DFT (r2SCAN) run on monoclinic HfO2, defect pair of a Ti-for-Hf substitution and a Hf monovacancy, lowest-energy structure on the migration pathway (remark: a rival form or path lies close; an unsure charge correction; not checked against measurements) finished: relaxation volume ΔV_rel of the -4 charge state, Fermi energy at the valence band edge = 8.2 Å³, relaxation volume in charge state -4 with the Fermi level at the conduction band minimum = 4.7 Å³
DD-r2SCAN run on 4H-SiC in P63mc, hexagonal, Ir-for-Si substitution, energetically preferred configuration in each charge state (remark: not checked against measurements) finished: relaxation volume ΔV_rel of the +1 charge state, Fermi energy at the valence band edge = 5.6 Å³, relaxation volume in charge state +1 with the Fermi level at the conduction band minimum = 6.0 Å³, biaxial strain coefficient of the formation energy ((001) plane, tensile strain positive) in charge state +1, Fermi energy at the valence-band maximum = -184 meV/%, dE_f/dε (uniaxial stress ∥ [100], tensile ε > 0, q = +1, EF = E_VBM) = -73 meV/%
DD-r2SCAN run on wurtzite AlN in P63mc, interstitial C, in its lowest form at each charge (remark: the spin is unsure; not checked against measurements) finished: relaxation volume ΔV_rel of the 0 charge state = 13.0 Å³, strain derivative of the formation energy in charge state 0 under tensile biaxial strain in the (001) plane = -256 meV/%, dE_f/dε for uniaxial stress ∥ [100] (ε > 0 in tension, q = 0, min. over orientations) = -106 meV/%, strain derivative of the defect formation energy for uniaxial stress along [100] (tensile strain positive), charge state 0, maximum over defect orientations = -61 meV/%
hybrid DFT (HSE06) run on diamond cubic Si in Fd-3m, cubic, Pt interstitial, energetically preferred configuration in each charge state finished: relaxation volume ΔV_rel of the +1 charge state, Fermi energy at the valence band edge = 14.8 Å³, relaxation volume in charge state +1 with the Fermi level at the conduction band minimum = 11.9 Å³, (dE_f/dε_∥)_min over orientations, (001) biaxial strain, tension positive, q = +1, EF = E_VBM = -130 meV/%, max. slope of formation energy vs. (001) biaxial tensile strain across orientational variants of the defect, q = +1, EF = VBM = -81 meV/%, strain sensitivity of the defect formation energy under [110] uniaxial tensile stress, signed minimum over orientations (q = +1, Fermi level at VBM) = -69 meV/%, maximum strain derivative of the defect formation energy over orientations, uniaxial tension along [110], charge state +1, Fermi level at the VBM = -21 meV/%